First-principles data

1. the reaction cyclo[CCCHCHCH]* → CCHCHCHC* on Rh(211): optB88-vdW//rev-vdW-DF2 (remark: not checked against measurements) reaction energy (each species adsorbed separately) -1.00 eV
2. a-In-Zn-O (cation ratio In:Zn = 1:5), Zn atom (bonded to 5 O; 3.74 Å from the defect) at an O vacancy holding one H (charge +1; as H on metal; the missing O was bonded to 4 Zn; nearest metals Zn at 1.8 Å, Zn at 1.8 Å, Zn at 2.4 Å, Zn at 2.9 Å and Zn at 3.1 Å): r²SCAN (remark: such values missed their lab check; a learned potential made the glass) quadrupole coupling C_Q of ⁶⁷Zn 15.6 MHz, field-gradient asymmetry η 0.51
3. cubic SiC (3C, F-43m) with 6.25% of the silicon atoms replaced by arsenic (3.0×10²¹ cm⁻³), periodic array of neutral dopants, at the undoped r2SCAN lattice: r²SCAN (remark: not checked against measurements) mean linear lattice strain if the cell were freed 0.209 %, linear lattice strain per dopant density 0.69 Å³, calculated change in the band gap from the dopants' lattice strain alone 0.004 eV
4. pristine α-Al2O3(0001), ligand transfer O* + COCl2 → O-COCl* + Cl*, which hands Cl to a top Al atom (originally bonded to 3 O), 1.37 nm² cell: r2SCAN+rVV10 (remark: not checked against measurements; the barrier may be largely the molecule's release from another site) activation barrier (from the adsorbed state) 0.69 eV, transition-state energy (relative to the separated reactants) -0.31 eV, reverse barrier 2.15 eV
5. low-cristobalite SiO2 (101) facet terminated by single silanols at 4.9/nm², surface O atom (bonded to Si, and to Hf of the adsorbate; 0.4 Å below the adsorbate-free surface's top heavy atom) beside the adsorbed product of the step Hf-O-H* + SiMe3(NMe2) → Hf-O-SiMe3* + HNMe2 (earlier: HfCl4 binds at O-H and loses Cl as HCl, then H2O replaces the grafted group's Cl with OH, releasing HCl (three times)), coverage 0.61 per nm²: r2SCAN+rVV10 (remark: the product may have lower forms) bond length O-Si 1.61 Å, bond length O-Hf (to the adsorbate) 1.94 Å
6. HfBr4 on mono-H-terminated Si(100)-(2×1), both dimer atoms carrying one H each, coverage 0.85 per nm², intact: RPBE-D3//r2SCAN+rVV10 (remark: not checked against measurements) adsorption energy (negative if bound) -0.48 eV
7. wurtzite Al0.83Sc0.17N with La on 12.5% of the cation sites, stress-free, one quasi-random Al34Sc8La6N48 cell, single domain: r2SCAN+rVV10 (remark: not checked against measurements) piezoelectric constant e33 2.08 C/m², piezoelectric constant e31 -0.64 C/m², piezoelectric constant e15 -0.48 C/m², piezoelectric constant e31,f of a clamped film -1.64 C/m²
8. elementary step SiBr2CH3(ad) → CH3(ad) + SiBr2(ad) on TiSi(210) terminated by Si atoms (axis order b < c < a): harmonic transition-state theory on r2SCAN+rVV10//rev-vdW-DF2 (remark: the same calculation in rev-vdW-DF2 missed its lab check on barriers) log10 of the forward rate constant in s⁻¹ (200 °C) -2.8, log10 of the forward rate constant in s⁻¹ (300 °C) 0.0, log10 of the forward rate constant in s⁻¹ (400 °C) 1.9, log10 of the backward rate constant in s⁻¹ (300 °C, per site at unit coverages) 6.7
9. hexagonal SiC (P6_3mc, No. 186), aluminum on the silicon sublattice at a threading edge dislocation with b = 1/3⟨11-20⟩, 4H polytype, Burgers vector 1/3⟨11-20⟩, line along [0001], glide plane (1-100), lowest core structure found, one defect per 10.1 Å of line: HSE06 on r2SCAN geometries (remark: not checked against measurements) most stable charge state (at the core, Fermi level at mid-gap) -1 e, most stable charge state (in the bulk, Fermi level at mid-gap) -1 e, transition level above the bulk valence band (0/-1, at the core) 1.34 eV, transition level above the bulk valence band (0/-1, in the bulk) 0.11 eV
10. O_i defect in amorphous Ga-Zn oxide, cation ratio Ga:Zn = 1:5, at a site where it rests at charge 0 as a peroxide ion, with O bonded to Zn at 1.97 Å, Zn at 2.26 Å, Zn at 2.31 Å, Zn at 2.35 Å, and O bonded to Zn at 2.01 Å, Zn at 2.16 Å, Fermi level at the conduction band minimum, against ½O2: r²SCAN (remark: a learned potential made the glass; not checked against measurements, and a related check on crystals missed; one site in one model) formation energy (charge 0) 0.43 eV, formation energy (charge -2) -1.18 eV
11. amorphous 5:1:6 indium-gallium-zinc oxide, O atom (bonded to 1 In, 1 Ga and 2 Zn; 3.29 Å from the defect) at an O vacancy holding one H (charge -1; as H on metal; the missing O was bonded to 1 In, 1 Ga and 2 Zn; nearest metals Zn at 1.9 Å, Ga at 1.9 Å, In at 2.2 Å, Zn at 2.3 Å and Zn at 3.4 Å): HSE06 on r2SCAN geometries (remark: such values missed their lab check; a learned potential made the glass; it may ionize in a larger cell; metals trap two of the electrons, and in HSE06 such forms are almost never as stable as charge +1; the sign means little, as η is near 1) quadrupole coupling C_Q of ¹⁷O 3.18 MHz
12. orthorhombic Cd2Ba (Imma, No. 74), r2SCAN structure, axes a < b < c: r2SCAN + Boltzmann transport with a constant mean free path (remark: this method missed its lab check; the mean Hall coefficient's sign depends on the scattering that is assumed; the bands' parts of the mean Hall coefficient nearly cancel, so unequal scattering could change even its sign) ordinary weak-field Hall coefficient at 295 K (negative if electron-like) (field along a) -3.79 ×10⁻¹⁰ m³/C, ordinary weak-field Hall coefficient at 295 K (negative if electron-like) (field along b) 4.64 ×10⁻¹⁰ m³/C, ordinary weak-field Hall coefficient at 295 K (negative if electron-like) (field along c) -12.1 ×10⁻¹⁰ m³/C, ordinary weak-field Hall coefficient at 295 K (negative if electron-like) (averaged over directions) -3.73 ×10⁻¹⁰ m³/C